{"formula": "slab model of the tetragonal Hf0.5Zr0.5O2 (101) surface (P42/nmc, free-standing, 6 cation layers)", "case": "indexed on a 3.6 × 3.6 × 5.2 Å cell, Hf and Zr in alternate planes, 1×2 cell, bare, doped with 2 La for Hf and 1 O vacancy per 90 Å² cell, dopants in the second cation layer at the face with the lower vacuum level before doping", "xc": "one-shot HSE06 on r²SCAN+rVV10 orbitals and geometries", "remark": "the same calculation in r2SCAN+rVV10 missed its lab check; the doped film is only metastable with the dopants in the middle", "La segregation energy with respect to the middle of the slab (negative values favour segregation) [eV per La]": -0.546}
{"formula": "m-HfO2 (111) slab in vacuum (P21/c, 6 cation layers)", "case": "bare, 1 La_Hf + 1 H_i per 49 Å² cell, dopants in the second cation layer", "xc": "r²SCAN on r²SCAN+rVV10 geometries", "remark": "the same calculation in r2SCAN+rVV10 missed its lab check", "La segregation energy with respect to the middle of the slab (negative values favour segregation) [eV per La]": -1.091}